Computed values

r2SCAN+rVV10 gives a slab model of the antipolar orthorhombic Pbca HfO2 (010) surface (free-standing, 8 cation layers) (indexed with a = 10.0 Å, b = 5.2 Å, c = 5.0 Å, no adsorbates) (remark: not checked against measurements) a surface stress f_xx (x along the 5.04 Å cell edge, tensile > 0) of -2.25 N/m, a surface stress perpendicular to the 5.04 Å cell edge (tensile positive) of -4.48 N/m and a magnitude of the surface shear stress along the 5.04 Å cell edge of 0.00 N/m.
r2SCAN+rVV10 gives a freestanding (100)-oriented Hf0.5Zr0.5O2 thin film 6 cation layers thick, cut from the ferroelectric orthorhombic Pca2_1 phase (polar axis c, Hf and Zr in alternate planes, with 1 × (3 O replaced by 2 N) on each face per 26 Å² cell) (remark: not checked against measurements) a surface stress f_xx (x along the 5.04 Å cell edge, tensile > 0) of -3.43 N/m, a surface stress perpendicular to the 5.04 Å cell edge (tensile positive) of -2.55 N/m and a magnitude of the surface shear stress along the 5.04 Å cell edge of 4.25 N/m.